rhombohedral CsBe2NpCl8 in R-3; r2SCAN+rVV10; net magnetic moment μ: 0.33 μB/atom